Computed values

TaNbN (P1) by SCAN => electronic density of states near the Fermi level (within about 0.4 eV) 0.367 states/eV per atom
Mg3Al2Cd2 (Cm) by DFT (r2SCAN) => electronic density of states near the Fermi level (within about 0.4 eV) 0.356 states/eV per atom